Computed values

With r2SCAN+rVV10, we obtain for a neutral oxygen-site vacancy (V_O) in SrTeO₄ [Pbcn] (under oxygen-rich conditions) a formation energy of 2.32 eV.